DFT results

Compound & Space group & Case & Theory & Remark & Result \\
\hline
rhombohedral CsCrSe$_2$ & R-3m, #166 & neutral Cs vacancy, relative to the pure elements, supercell of 52 atoms & HSE & doubtful: it includes the strain energy of another functional's geometry & formation energy 1.63 eV \\
orthorhombic Rh$_3$GeBi$_2$ & Cmc2$_1$, #36 & (100) surface plane, film thickness 5.8 Å & HISS & doubtful: it includes the strain energy of another functional's geometry & surface energy 0.86 J/m2 \\
AuAg4Zn4 & I4/mmm & (110) surface, 18.6 Å film & r²SCAN & - & work function 4.41 eV \\
cubic RaCaScSbO$_6$ & F-43m, #216 & - & r2SCAN-L & - & volume 13.6 Å³/atom \\
tetragonal Ag$_2$ZnSiTe$_4$ & I-42m, #121 & neutral Te vacancy, relative to the pure elements, supercell of 32 atoms & r²SCAN & - & formation energy 2.11 eV \\
monoclinic HfMnO$_4$ & P2/c, #13 & (010) surface plane, film thickness 5.1 Å & r²SCAN & not the ground state & largest spin moment on one atom 2.480 μB \\
hexagonal Hf$_3$PtAl$_3$Ge$_2$ & P-62m, #189 & (10-10) surface plane, film thickness 11.7 Å & GGA-PBEsol & - & surface energy 1.48 J/m2 \\
VRu3 & - & (111) film, about 9 Å thick, with Ir for the outermost Ru & PBEsol+DMFT & - & largest lasting moment of a d shell in the paramagnet 0.180 μB; largest instantaneous moment of a d shell 1.862 μB; mass enhancement of the quasiparticles 1.129 \\
orthorhombic Ba$_2$PtSi & Amm2, #38 & (010) surface plane, film thickness 10.1 Å & HSE & doubtful: it includes the strain energy of another functional's geometry & surface energy 0.60 J/m2 \\
orthorhombic Sc$_2$IrInO$_8$ & Cmmm, #65 & neutral O vacancy (next to 1 In and 2 Sc), 24-site supercell & LDA & - & density of states within about 0.4 eV of the Fermi level 0.452 states/eV per atom \\
Nb4CoIr3 & Pm & - & GGA-PBEsol & doubtful: the cell and its end members may not have kept one structure & energy of mixing from NbCo and NbIr in the Pnma structure 18.38 meV/atom \\
tetragonal CoPtO$_4$ & I4$_1$md, #109 & - & mBEEF & - & density of states within about 0.4 eV of the Fermi level 0.456 states/eV per atom; spin polarisation near the Fermi level -36.18 %; largest spin moment on one atom 0.240 μB \\
LaBrI$_2$ & - & S dopant on a Br site in a sheet, site fraction 1/8 & HSE & doubtful & largest spin moment on one atom 0.709 μB \\
rhombohedral PuRh$_3$ & R-3m, #166 & - & HSE & doubtful: a missing or small moment may come from starting with too little spin, or none & density of states within about 0.4 eV of the Fermi level 1.356 states/eV per atom \\
Ba2AgSi & - & (11-20) film, about 9 Å thick (on the ordered crystal's own axes), with Zn for the outermost Ag & HSE03 & - & density of states within about 0.2 eV of the Fermi level 0.776 states/eV per atom \\
ZrZn3 & P63/mmc & - & r²SCAN & - & lattice constant a 5.857 Å; lattice constant c 4.311 Å \\
InCuGa2O4 & P-6m2 & - & SevenNet-0 (machine-learned potential) & - & formation energy -1.36 eV/atom \\
orthorhombic Ca$_2$CdSb$_2$ & Cmc2$_1$, #36 & (010) surface plane, film thickness 8.6 Å & HSE & - & theoretical band gap 1.00 eV \\
tetragonal ordered Sc$_{0.5}$Al$_{0.5}$N & P4/nmm, #129 & (101) surface plane, film thickness 11.5 Å & r2SCAN+rVV10 & - & electron affinity 2.84 eV \\
cubic Ca$_6$VO$_8$ & Fm-3m, #225 & Na dopant on a Ca site, site fraction 1/12 & r²SCAN & doubtful: the average over energy may be far from the value at the Fermi level itself, and can even change the other way & density of states within about 0.4 eV of the Fermi level 0.117 states/eV per atom \\
tetragonal BaMg$_6$Sn$_2$ & P4/mmm, #123 & neutral Sn vacancy, 36-site supercell & r²SCAN & - & density of states within about 0.4 eV of the Fermi level 0.327 states/eV per atom \\
triclinic Hf$_2$TaS$_5$Te & P1, #1 & - & r2SCAN+rVV10 & - & density of states within about 0.4 eV of the Fermi level 0.327 states/eV per atom \\
monoclinic Pd$_4$Au$_3$ & C2/m, #12 & - & r²SCAN & - & volume 16.1 Å³/atom \\
tetragonal cesium perrhenate & I4$_1$/amd, #141 & - & HSE06@PBE & - & theoretical band gap 5.94 eV \\